Computed values

With PBEsol, we obtain for orthorhombic TiCoSi (010) (Pnma) (film thickness 5.5 Å) a density of states within about 0.2 eV of the Fermi level of 0.771 states/eV per atom.

Calculations on trigonal InGaSb2 (11-20) (P3m1) (film thickness 9.1 Å) with r²SCAN+D4 yield an electron affinity of 3.84 eV.

With r²SCAN+rVV10, we obtain for tetragonal YInV2O8 (I-4) (remark: doubtful: it includes the strain energy of another functional's geometry) an energy of mixing from YVO4 and InVO4 in the I41/a structure of 7.254 meV/atom.

With PBEsol, we obtain for orthorhombic Hf2SiGeO8 (Immm) (remark: doubtful: it includes the strain energy of another functional's geometry) an energy of mixing from HfSiO4 and HfGeO4 in the Cmmm structure of 0.095 meV/atom.